Simulation summary

- SrZn2AlSi (space group No. 44): r2SCAN+rVV10 density of states within about 0.2 eV of the Fermi level 0.210 states/eV per atom
- InAl7As5Sb3 (space group No. 160): LDA (remark: doubtful: it includes the strain energy of another functional's geometry) formation energy -0.3 eV/atom